Benchmark for Cs2AgYCl6 (Fm-3m)

Lattice constant a. Experiment gives 10.698 Å (cubic elpasolite (K2NaAlF6 type)) and 10.693 Å (elpasolite (cubic K2NaAlF6 type), powder X-ray diffraction). Calculations give 10.57 Å with DFT-PBEsol, 10.84 Å with DFT-PBE and 10.71 Å with DFT-r2SCAN.